Computed values

Task: estimate the PBEsol result for randomly distributed substitutional Al on Mo sites in Mo in Im$\bar{3}$m (12.0 defects per 100 lattice sites).
Answer: typical d$_{NN}$(Al–Al) 2.93 Å, typical separation of Al from its nearest Mo neighbour 2.70 Å and typical d$_{NN}$(Mo–Mo) 2.65 Å